First-principles data

When a sheet of W2S3Se (Pmn21) (1 layer) is calculated with hybrid DFT (HSE06) (remark: doubtful), the conduction band minimum below the vacuum level is 3.74 eV. We ran rSCAN on the chalcopyrite zinc tin diarsenide(1 1 0) surface (8.3 Å film) and found that its conduction band minimum below the vacuum level is 4.51 eV. When the (010) surface of HfZrO4 (Pmmn) (7.1 Å film) is calculated with PBE0@PBE, the conduction band minimum below the vacuum level is 1.24 eV. When the CuPt-ordered In0.5Ga0.5As(11-20) surface (8.4 Å film) is calculated with DFT (PBEsol), the conduction band minimum below the vacuum level is 4.08 eV. Measurements on ZrO2 (phase not stated) find an electron affinity of 2.4 eV. When the monoclinic zirconium(IV) oxide(0 0 1) surface (5.2 Å film) is calculated with DFT (PBEsol), the conduction band minimum below the vacuum level is 3.16 eV. When the (11-20) surface of SnGe4SeTe4 (R3m) (8.4 Å film) is calculated with DFT (r2SCAN), the conduction band minimum below the vacuum level is 4.06 eV. When the (0 1 0) surface plane of sinoite (disilicon dinitride oxide) (11.0 Å film) is calculated with DFT (PBEsol), the conduction band minimum below the vacuum level is 3.48 eV. Experiment gives InP (cubic, F-43m) an electron affinity of 4.4 eV. We ran DFT (PBE) on the WZ indium monophosphide(10-10) surface (14.6 Å film) and found that its conduction band minimum below the vacuum level is 4.30 eV.